Crystal & Space group & System & Method & Tensile surface stress averaged over directions [N/m] \\
\hline
Cl18 Nb6 Tl2 V1 & #148 & (01-12) facet, Tl termination above Cl & r²SCAN+U & 0.1 \\
B2 Ti3 & #127 & (110) facet, half a plane of Ti termination above Ti & r2SCAN & 3.1 \\